Simulation summary

At the r2SCAN+rVV10 level, HfTe (P-6m2, #187) shows a magnetic moment of 0.0 Bohr magnetons per atom.

According to r2SCAN+U, K2Mn4FeAlO12 (C2/m) (remark: the magnetic order is undecided) has a magnetic moment of 0.3 Bohr magnetons per atom.

According to r2SCAN+rVV10, Cu2O (Pn-3m, #224) has a magnetic moment of 0.0 Bohr magnetons per atom.

According to r2SCAN meta-GGA, Al2Si2O7 (P-1) has a magnetic moment of 0.0 Bohr magnetons per atom.

At the r2SCAN+rVV10 level, InGaP2 (Pmc21, #26) shows a magnetic moment of 0.0 Bohr magnetons per atom.

At the r2SCAN meta-GGA level, ZnBeTe2 (P3m1) shows a magnetic moment of 0.0 Bohr magnetons per atom.

At the r2SCAN+U level, CrTi2V2O8 (Pc) shows a magnetic moment of 0.1 Bohr magnetons per atom.

According to r2SCAN meta-GGA, Sc2Mg3Ga2B8 (P-3m1, #164) has a magnetic moment of 0.0 Bohr magnetons per atom.

According to DFT (PBEsol), KSrIrWO6 (F-43m, #216) has a magnetic moment of 0.0 Bohr magnetons per atom.

At the r2SCAN meta-GGA level, Ca2Th4P5 (P-3m1, #164) shows a magnetic moment of 0.0 Bohr magnetons per atom.

According to r2SCAN meta-GGA, columbite MgNb2O6 has a magnetic moment of 0.0 Bohr magnetons per atom.

At the DFT (PBEsol) level, Cu2ZnAl (P-3m1, #164) shows a magnetic moment of 0.0 Bohr magnetons per atom.

According to r2SCAN meta-GGA, Cs3PO4 (Pnma, #62) has a magnetic moment of 0.0 Bohr magnetons per atom.

At the r2SCAN meta-GGA level, Sc2MoC2Se (P-3m1, #164) shows a magnetic moment of 0.0 Bohr magnetons per atom.

At the r2SCAN+rVV10 level, Cs2BeGeTe4 (C2/c) shows a magnetic moment of 0.0 Bohr magnetons per atom.

At the r2SCAN meta-GGA level, IrBO3 (R-3c, #167) shows a magnetic moment of 0.0 Bohr magnetons per atom.